Simulation summary

compound	symmetry	system	theory	remark	total-energy difference E − E(ordered C2/m) [meV per atom]
Y$_2$SnTe$_4$ (yttrium tin telluride)	P1	P1 site ordering	HSE06	-	2.880
Ag$_2$BiGaSe$_4$ (silver bismuth gallium selenide)	P1	Cm site ordering	PET-MAD-S 1.6 (machine-learned potential)	-	12.34
Ba$_2$OHI	P1	-	r²SCAN	-	41.92
Ta$_2$SnS$_6$ (tantalum tin sulfide)	P$\bar{1}$	-	SevenNet-l3i5 (machine-learned potential)	doubtful: it includes the strain energy of another functional's geometry	13.76